First-principles data

When rhombohedral InGa₄NAs₄ in R3m, rhombohedral is calculated with PET-MAD-S 1.6 (machine-learned potential), the bulk modulus is 72 GPa.

When monoclinic CsRbAg₆S₄ in C2/m, monoclinic is calculated with MACE-MPA-0 (machine-learned potential), the volume is 31.6 Å³/atom.

When Ti4InSbN2 in P-6m2 is calculated with MACE-MPA-0 (machine-learned potential), the lowest optical phonon at the zone centre (negative if imaginary) is 66.70 cm⁻¹.

When Nb7Mo in I4/mmm is calculated with HSE06, the computed band gap is 0.00 eV.

When a (100) film of Sc₆CN₂ (~14 Å thick, indexed on the ordered crystal's axes, outermost Sc replaced by Ga) is calculated with LDA, the work function is 4.50 eV.

When Nb3Mo3CoCu in R3 is calculated with PBEsol+DMFT, the largest lasting moment of a d shell in the paramagnet is 0.473 μB and the largest instantaneous moment of a d shell is 1.782 μB.

When tetragonal Pd₈Au in I4/mmm, tetragonal is calculated with HSE06, the density of states within about 0.4 eV of the Fermi level is 1.225 states/eV per atom.

We ran N12 on a neutral Ag-site vacancy (site 2 of 2) in tetragonal Pd₁₂Ag₃Cu in P4/mmm, tetragonal (32-atom host supercell, chemical potentials taken from the elemental phases) (remark: doubtful: it includes the strain energy of another functional's geometry) and found that its formation energy is 1.82 eV.